First-principles data

bare (0001) surface of α-Al2O3, band of the antisymmetric Si-C stretch of CH3 bonded to Si (mixed with the rock of CH3 bonded to Si; one mode per cell) at the reacting site after the step SiMe3Cl → SiMe3* + Cl*, lateral cell size 1.4 nm² by DFT (PBEsol) (remark: other bonds also changed, which the equation doesn't show; the product may have lower forms) => mean length of the bonds involved in the stretch 1.854 angstrom
H-passivated Si(100)-2×1 surface made up of H–Si–Si–H dimers, band of the N-C stretch of CH2 bonded to C and N (mixed with the C-C stretch of CH3 bonded to C; the lower in wavenumber of 2 such; one mode per cell) at the reacting site after the step Si-H* + Hf(NEtMe)4 → Si-Hf(NEtMe)3* + HNEtMe, lateral cell size 1.2 nm² by r2SCAN+rVV10 (remark: the product may have lower forms) => mean length of the bonds involved in the stretch 1.456 angstrom, k_∥ (Cartesian, interatomic, along the bond) 18.4 eV/Å², participation of the named motion in the band 37 %
a-SiO2 (4.1 OH/nm²), band of the symmetric C-H stretch of CH2 bonded to two C (mixed with the symmetric C-H stretch of CH3 bonded to C; one mode per cell) at the reacting site before the step O-H* + O-Si(nPr)Cl2* → (O)2Si(nPr)Cl* + HCl (earlier: Si(nPr)Cl3 binds at O-H and loses Cl as HCl), lateral cell size 1.5 nm² by DFT (PBEsol) (remark: one small patch, and a learned potential made the glass) => mean length of the bonds involved in the stretch 1.107 angstrom
β-Si3N4(0001) covered with NH2 (6.0 nm⁻²) and NH (6.0 nm⁻²), band of the antisymmetric C-H stretch of CH2 bonded to C and N (mixed with the C-H stretch of CH3 bonded to N; one mode per cell) at the reacting site before the step N-Hf(NH2)(NEtMe)2* + NH3 → N-Hf(NH2)2(NEtMe)* + HNEtMe (earlier: Hf(NEtMe)4 binds at N-H and loses NEtMe as HNEtMe, then NH3 replaces the grafted group's NEtMe with NH2, releasing HNEtMe), lateral cell size 1.5 nm² by DFT (PBEsol) => mean length of the bonds involved in the stretch 1.118 angstrom
bare Mo(110) surface, band of the O-H stretch of OH bonded to three Mo (one mode per cell) at the reacting site before the step OH* → O* + H* (earlier: OH is adsorbed alone), lateral cell size 1.1 nm² by DFT (PBEsol) => mean length of the bonds involved in the stretch 0.975 angstrom
a-InGaZnO4 (6.9 OH/nm²), band of the antisymmetric Sn-C stretch of CH3 bonded to Sn (one mode per cell) at the reacting site after the step O-SnMe3* + H2O → O-SnMe2(OH)* + CH4 (earlier: SnMe4 binds at O-H and loses Me as CH4), lateral cell size 1.2 nm² by DFT (PBEsol) (remark: one small patch, and a learned potential made the glass; another conformer than in r2SCAN+rVV10; the product may have lower forms) => mean length of the bonds involved in the stretch 2.122 angstrom
diamond(111) with each topmost C atom bonded to one H atom, band of the symmetric N-C stretch of CH3 bonded to N (mixed with the motion of the slab's own bonds; 4 modes per cell) at the reacting site after the step C-H* + Hf(NMe2)4 → C-Hf(NMe2)3* + HNMe2, lateral cell size 0.9 nm² by r2SCAN+rVV10 (remark: the product may have lower forms) => mean length of the bonds involved in the stretch 1.450 angstrom, k_∥ (Cartesian, interatomic, along the bond) 20.0 eV/Å²
hydroxylated m-HfO2(-111) with 2.3 terminal and 2.3 bridging OH groups per nm², band of the Si-H stretch of SiH bonded to Hf and two O (one mode per cell) at the reacting site after the step O-H* + SiH3(NSi2H6) → O-SiH3* + disilazane, lateral cell size 1.3 nm² by DFT (PBEsol) (remark: the product may have lower forms) => mean length of the bonds involved in the stretch 1.497 angstrom
bare Cu(111) surface, band of the symmetric N-C stretch of CH3 bonded to N (one mode per cell) at the reacting site after the step SiMe3(NMe2) → SiMe3* + NMe2*, lateral cell size 0.9 nm² by DFT (PBEsol) (remark: the product may have lower forms) => mean length of the bonds involved in the stretch 1.459 angstrom
Ru(0001), with a quarter layer of O in hcp hollows (2×2), band of the antisymmetric C-H stretch of CH3 bonded to Pt (4 modes per cell) at the reacting site after the step Pt(MeCp)Me3 → Pt(MeCp)Me2* + Me*, 1.0 nm² cell by r2SCAN+rVV10 (remark: the product may have lower forms) => mean length of the bonds involved in the stretch 1.092 angstrom, k_∥ (Cartesian, interatomic, along the bond) 30.5 eV/Å²
bare Rh(111) surface, band of the C-C stretch of CH bonded to two C and Co (the lower in wavenumber of 2 such; one mode per cell) at the reacting site after the step CoCp(CO)2 → Co(C5H5)(CO)* + CO*, lateral cell size 1.0 nm² by DFT (PBEsol) (remark: the product may have lower forms) => mean length of the bonds involved in the stretch 1.429 angstrom
bare MgO(100), band of the symmetric C-H stretch of CH3 bonded to Mg and Si (one mode per cell) at the reacting site after the step SiMe3(NMe2) → SiMe3* + NMe2*, 1.4 nm² cell by r2SCAN+rVV10 (remark: the product may have lower forms) => mean length of the bonds involved in the stretch 1.096 angstrom, k_∥ (Cartesian, interatomic, along the bond) 29.7 eV/Å²